According to r2SCAN, KIO3 (P-421c) has a mass density of 3.98 g cm⁻³, a ΔE vs. competing phases of -92 meV atom⁻¹ and a cohesive energy E_c of 3.12 eV/atom. Experimentally, KIO3 (monoclinic) has a density of 3.93 g/cm³ (305 K).
At the r²SCAN+rVV10 level, CdBa2Te3 (Pnma) shows an electron density-of-states effective mass of 0.54 m0, an effective electron mass m_n* in the direction of lowest mass of 0.24 m0, a heaviest principal electron mass of 1.38 m0, a vertical energy gap from the conduction band edge to the next band up of 0.11 eV, a m*_DOS,h of 1.06 m0 and an effective hole mass m_h* along the direction of smallest mass of 0.62 m0.